Calculated properties

formula	symmetry	system	method	remark	result
indium nitride	-	arsenic substitutional on indium, charge +2, no free-carrier scattering, 1e20 defects/cm³, 300 K, relaxation-time approximation	HSE06 (partly with r2SCAN force constants) + T-matrix and Boltzmann transport	the same calculation in r2SCAN missed its lab check on dopants that give free carriers; the defect's scattering is probably a little low	vibrational frequency below which modes carry 50% of the phonon heat flux 1.6 THz; phonon mean free path (MFP) at which cumulative κ reaches 50% of the total 540 nm
gaseous Ir(Me-amd)2	-	name: bis(N,N'-dimethylacetamidinato)iridium	binary-encounter-Bethe (BEB) theory on Hartree-Fock orbitals with an ωB97M-V threshold	not checked against measurements; Hartree-Fock's electronic state may differ from DFT's	maximum total electron ionization cross section σ_max 36.1 Å²; electron impact energy at maximum σ_ion 75 eV
amorphous In-Ga oxide (In:Ga = 3:1)	-	O atom (bonded to 2 In and 1 Ga; 1.57 Å from the defect) at an O vacancy (charge +2; the missing O was bonded to 1 In and 2 Ga; nearest metals Ga at 2.1 Å, In at 2.3 Å, Ga at 2.8 Å, In at 3.4 Å and Ga at 3.4 Å)	r²SCAN	not checked against measurements; a learned potential made the glass; includes a lasting rearrangement of the glass; without the cell's charged background, about 0.2 eV higher per unit of positive charge; with the core hole its sign may differ	initial-state oxygen 1s core-electron binding energy minus its mean value in the film without defects 0.61 eV; initial-state O 1s core-level binding energy shift relative to the same atom in the defect-free structure 0.85 eV
non-crystalline In–Ga–Zn oxide with [In]:[Ga]:[Zn] = 1:3:2	-	O atom (bonded to 2 Ga and 1 Zn at 1.83 to 1.99 Å) (the higher in coupling of 2 such), defect-free, quenched sample 4	r²SCAN	such values missed their lab check; a learned potential made the glass	C_Q (e²qQ/h) of ¹⁷O 5.26 MHz; electric field gradient asymmetry parameter 0.47
electron ionization of gaseous As(OH)2 with neutral loss of As(OH) to leave OH⁺ and 2 free electrons	-	-	B2GP-PLYP-D3(BJ)//ωB97X-D3(BJ)	not checked against measurements	thermodynamic energy threshold E_thr at 0 K 16.43 eV
SiF4 adsorbed on Co/Si-terminated CoSi2(110)	-	-	rev-vdW-DF2	this method missed its lab check on binding energies	harmonic free energy of adsorption at 10 Pa and 200 °C 0.85 eV; harmonic free energy of adsorption at 10 Pa and 300 °C 1.06 eV; harmonic free energy of adsorption at 10 Pa and 400 °C 1.27 eV
H2_i molecule in a-In-Ga-Zn-O at an In:Ga:Zn atomic ratio of 4:2:3	-	mean over sites beside voids	HSE06 + transition-state theory with r2SCAN prefactors	a learned potential made the glass; not checked against measurements	log10 hop frequency per second over the lowest barrier taking H2 to one H bonded to a metal plus a hydroxyl, charge 0, 100 °C 7.1; log10 hop frequency per second over the lowest barrier taking H2 to one H bonded to a metal plus a hydroxyl, charge 0, 250 °C 8.6; log10 hop frequency per second over the lowest barrier taking H2 to one H bonded to a metal plus a hydroxyl, charge 0, 400 °C 9.4
O-terminated TiN(111) with 1 ML O on the sites of the next N layer and H on 1/3 of the O atoms	-	MoO2Br2 adsorbed, 0.93 nm² cell	optB88-vdW//r2SCAN+rVV10	not checked against measurements; crowded by its periodic images; the adsorbed molecule is an ion	ΔE_ads for the molecularly adsorbed state (negative = stable) -1.16 eV
w-AlN:In with In at 16.7% of cation sites	-	(0001) film at +3% biaxial strain, one quasi-random Al40In8N48 cell	LDA	the same calculation in r2SCAN+rVV10 missed its lab check	ε∞,⊥ 5.00; out-of-plane optical dielectric constant (parallel to c) 5.17
gas-phase dissociative ionization e⁻ + ZrCl2(NMe2)2 → ZrCl2(NMe2) + NMe2⁺ + 2 e⁻	-	-	PBE0-D3(BJ)//ωB97X-D3(BJ)	not checked against measurements; a ground state's spin is unsure; the ion is taken intact, though it has a lower isomer	thermodynamic energy threshold E_thr at 0 K 12.37 eV
aluminum	No. 225	Cu_Al-N_i pair, 108-site supercell, 4.36 Å apart, sharing 1 host neighbour, N beside 4 Al	r²SCAN	-	minimum N-Al distance 1.85 Å
amorphous In-Zn-O with In:Zn = 1:1	-	O atom (bonded to 2 In and 2 Zn; 3.98 Å from the defect) at interstitial H (charge -1; as H on metal; nearest metals In at 1.8 Å, In at 2.0 Å, In at 2.9 Å, In at 2.9 Å and In at 3.0 Å)	r²SCAN	not checked against measurements; a learned potential made the glass; usually not the lowest form at this charge; without the cell's charged background, about 0.2 eV higher per unit of positive charge; with the core hole its sign may differ	initial-state oxygen 1s core-electron binding energy minus its mean value in the film without defects -0.02 eV; initial-state O 1s core-level binding energy shift relative to the same atom in the defect-free structure 0.08 eV
amorphous SiO2 with 4.1×10¹⁴ OH/cm²	-	(cyclopentadienyl)tris(dimethylamido)hafnium adsorbed on a full inhibitor layer of butyltrihydroxysilane (bound by Si(nBu)(OH)3 + H* → SiC4H11O2* + H2O; 2.8 per nm²), less one molecule per cell,, 1.45 nm² cell	transition-state theory on optB88-vdW//r2SCAN+rVV10	not checked against measurements; a better pose may have been missed; one patch of a glass that a learned potential made; the slab has a lower form; with estimated vibrations	Arrhenius parameter Ea of molecular desorption at 250 °C 1.09 eV; lg(k_des/s⁻¹), molecular desorption, T = 150 °C 6.1; lg(k_des/s⁻¹), molecular desorption, T = 250 °C 8.6; lg(k_des/s⁻¹), molecular desorption, T = 350 °C 10.3
Ag2SrGe2	No. 139	averaged over orientations, single crystal with fully diffuse surfaces	RPBE + a Boltzmann size-effect model	not checked against measurements; its bulk resistivity comes from a calculation that missed its lab check	thin-film resistivity at 295 K and 5 nm thickness 32.8 μΩ cm; thin-film resistivity at 295 K and 10 nm thickness 24.8 μΩ cm; thin-film resistivity at 295 K and 20 nm thickness 20.4 μΩ cm; thin-film resistivity at 295 K and 50 nm thickness 17.8 μΩ cm
the gas-phase dissociation IrO⁺ → Ir + O⁺	-	-	ωB97M-V//ωB97X-D3(BJ)	not checked against measurements; includes a large, rough spin-orbit shift	dissociation energy at 0 K 8.96 eV
ordered Hf0.5Zr0.5O2	No. 7	complex formed by a nitrogen substitutional on oxygen and a vacancy on the oxygen sublattice, an ordered alloy, in its lowest form at each charge	r²SCAN	not checked against measurements	defect relaxation volume in charge state -1 at EF = E_VBM 0.5 Å³; relaxation volume of the defect with charge -1, electron chemical potential at the CBM -1.6 Å³; strain derivative of the defect formation energy, dE_f/dε, for biaxial tension in the (001) plane, q = -1, EF at the VBM -31 meV/%; linear coefficient of E_f(ε) for uniaxial stress in the [100] direction, ε > 0 in tension, charge state -1, εF at the VBM 22 meV/%
elementary step BCl(ads) + H(ads) → HCl(ads) + B(ads) on W(110)	-	-	rev-vdW-DF2	not checked against measurements	ΔrE for separately adsorbed species 1.81 eV
non-crystalline In–Ga–Zn oxide with [In]:[Ga]:[Zn] = 1:2:1	-	O atom (neighbours Ga at 1.92 Å (which has 4 O), Ga at 1.94 Å (4 O), In at 2.34 Å (5 O), In at 2.39 Å (6 O); 3.1 Å from the defect) at an O vacancy (charge +1; the missing O was bonded to 1 In, 1 Ga and 1 Zn; nearest metals Ga at 2.0 Å, Zn at 2.0 Å, In at 2.9 Å, Ga at 3.1 Å and Ga at 3.2 Å)	r²SCAN	not checked against measurements; a learned potential made the glass; this form is never the stable one in HSE06	one-third of the trace of the ¹⁷O hyperfine tensor -26.2 MHz; ¹⁷O hyperfine principal value (smallest in magnitude) -17.3 MHz; intermediate-magnitude principal value of the ¹⁷O hyperfine tensor -17.6 MHz; largest-magnitude principal value of the ¹⁷O hyperfine tensor -43.6 MHz
migration of the O atom deeper into RuAl at its Al-terminated (100) surface	-	1.4 O atoms/nm², from its most stable site up to 2.15 Å deep to that 2.15 to 4.3 Å deep	BEEF-vdW + harmonic transition-state theory on rescaled rev-vdW-DF2 geometries and vibrations	not checked against measurements	log₁₀[k(200 °C)/s⁻¹] 2.7; log₁₀[k(300 °C)/s⁻¹] 4.4; log₁₀[k(400 °C)/s⁻¹] 5.7
amorphous In-Ga-Zn oxide (In:Ga:Zn = 1:1:2)	-	O atom (neighbours Zn at 1.92 Å (which has 4 O), Zn at 2.01 Å (3 O), Zn at 2.07 Å (4 O), Zn at 2.14 Å (4 O); 2.5 Å from the defect) at an O vacancy holding one H (charge +1; as H on metal; the missing O was bonded to 1 In and 3 Zn; nearest metals Zn at 1.8 Å, In at 2.1 Å, Zn at 2.3 Å, Zn at 2.5 Å and Zn at 3.6 Å)	HSE06 ΔSCF on r2SCAN geometries	not checked against measurements; a learned potential made the glass; without the cell's charged background, about 0.2 eV higher per unit of positive charge	O 1s BE shift vs. mean O BE of the defect-free film 0.54 eV
nickel monosilicide	No. 62	helium interstitial, most stable site, He next to 4 Si and 6 Ni	r²SCAN	-	He vibrational energy ħω (lowest of three modes, frozen host lattice) 75 meV; He vibrational energy ħω (middle of three modes, frozen host lattice) 90 meV; highest of the three localised-mode energies of helium (frozen host) 94 meV
fluorinated silicate glass (SiOF) containing 7 at.% F (Si36F8O68 cell)	-	one triplet O2 molecule, at one cell's bottleneck, in a ring of 7 Si and 7 O atoms, centred 2.06 Å from the nearest atom of the undisturbed glass, closest contact O to O 2.57 Å, at the transition state	r2SCAN+rVV10	the glass is a bond-switching model; the search can miss sites where the gas takes an electron or reacts	highest harmonic frequency of the guest (host atoms fixed) 1610 cm-1; 2nd highest harmonic normal-mode frequency of the gas species with the glass network fixed 250 cm-1; 3rd largest harmonic wavenumber of the guest species with the host immobilized 180 cm-1; 4th highest harmonic frequency from the guest-only partial Hessian 180 cm-1; 5th highest harmonic frequency from the guest-only partial Hessian 150 cm-1
amorphous Al2O3 with 7.2×10¹⁴ OH/cm²	-	reaction [C4H10O3P]* + Ru(tmm)(CO)3 → [C4H10O3P]Ru(tmm)(CO)2* + CO (Ru(tmm)(CO)3 = tricarbonyl(trimethylenemethane)ruthenium) at a full inhibitor layer of butylphosphonic acid (bound by BuPO3H2 + OH* → PC4H10O3* + H2O; 5.4 per nm²), less one molecule per cell,, 1.11 nm² cell, gas at 10 Pa	transition-state theory on rev-vdW-DF2//r2SCAN+rVV10	not checked against measurements; one patch of a glass that a learned potential made; the reference layer relaxed to a lower form; the slab has a lower form; with estimated vibrations	log10 of the net rate per site in s⁻¹ at 150 °C, ignoring competing reactions -16.1; log10 of the net rate per site in s⁻¹ at 250 °C, ignoring competing reactions -13.3; log10 of the net rate per site in s⁻¹ at 350 °C, ignoring competing reactions -11.4
copper	No. 225	C–C interstitial–interstitial complex, 108-site supercell, 1.34 Å apart, sharing 3 host neighbours, one C beside 4 Cu, one C beside 6 Cu	r²SCAN	-	change in total relaxation volume on association of the two defects 3.3 Å³; largest displacement among the host lattice atoms 0.42 Å; Bader charge on C (lower of 2 distinct values) -0.70 e; q_Bader(C), higher of 2 distinct values -0.55 e; shortest C-Cu interatomic distance, lower of 2 distinct values 1.81 Å; nearest-neighbor C–Cu distance (larger of 2 distinct values) 1.98 Å
SiC/RhAl(110) with mixed Al/Rh termination	-	-	rev-vdW-DF2	-	net QTAIM charge on the adsorbate -1.04 e; ΔΦ upon adsorption (1 adsorbate per 1.01 nm²) -0.07 eV; maximum harmonic vibrational wavenumber of the adsorbate 834 cm-1
polar orthorhombic Hf0.5Zr0.5O2 with Ti substituting for 6.25% of the cations	-	(001) film at -3% biaxial strain, one quasi-random Hf15Zr15Ti2O64 cell, uniform polarization reversal with oxygen crossing the cation planes, through Pbcm	GGA-PBEsol	the same calculation in r2SCAN+rVV10 missed its lab check; real films switch at far lower fields	Ec,int from the path's maximum slope, forward direction 16.0 MV/cm; intrinsic Ec from the steepest slope of the path (backward) 15.8 MV/cm
H2O2-induced Ge–Si bond oxidation in aqueous medium for a cluster mimicking SiGe beneath a native oxide film (Ge(OSiH3)3-SiH3)	-	3 further explicit waters, etchant at 1 mol/L, multistep oxidation	ωB97M-V/SMD//B3LYP-D4	this method missed its lab check	Eel(product complex) − Eel(separated reactants) -484.9 kJ mol⁻¹
CH2NC adsorbed on the Ru(0001) surface	-	-	r2SCAN+rVV10//rev-vdW-DF2	the same calculation in rev-vdW-DF2 missed its lab check	formation energy taking CH4(g), NH3(g) and H2(g) as reference states 2.84 eV
AlI4 on Al-terminated Al3Ta(110)	-	-	rev-vdW-DF2	a bond is so stretched that an adsorbate may be little more than its pieces; some starts fell apart, so it may be short-lived	net QTAIM charge on the adsorbate -1.58 e; ΔΦ upon adsorption (1 adsorbate per 1.4 nm²) 0.78 eV; maximum harmonic vibrational wavenumber of the adsorbate 292 cm-1
atomic C adsorbed on Mo/Si-terminated tetragonal MoSi2(110)	-	-	rev-vdW-DF2	-	net QTAIM charge on the adsorbate -2.11 e; ΔΦ upon adsorption (1 adsorbate per 1.25 nm²) 0.20 eV; maximum harmonic vibrational wavenumber of the adsorbate 877 cm-1
amorphous InGaZnO4 of low density (5.24 g/cm³)	-	O atom (bonded to 2 In and 1 Ga; 3.60 Å from the defect) at an O vacancy holding one H (charge +1; as H on metal; the missing O was bonded to 2 In and 2 Zn; nearest metals In at 2.2 Å, Zn at 2.3 Å, Zn at 3.2 Å, In at 3.3 Å and Ga at 3.5 Å)	r²SCAN	such values missed their lab check; a learned potential made the glass; includes a lasting rearrangement of the glass	C_Q (e²qQ/h) of ¹⁷O 4.24 MHz; electric field gradient asymmetry parameter 0.45
clean Si(100)-p(2×2) with buckled dimers	-	Cl atom (bonded to Si, and to Si of the surface) of intact adsorbed SiMe3Cl, coverage 0.85 per nm²	r2SCAN on r2SCAN+rVV10 geometries	at best metastable, as a reacted form is lower	ground-state QTAIM charge of Cl -0.77 e; Bader charge of Cl with the core hole (hole charge included) -0.08 e; ΔN_Bader of the adsorbate (core-hole state minus ground state, overestimates charge transfer) 0.19